Simulation summary

According to PBE0, SrCl₂F₄ (Fddd) has a low-frequency dielectric constant of 29.6.

According to r2SCANh, BaSrZr₂SeS₅ (P2₁/m) has a low-frequency dielectric constant of 23.9.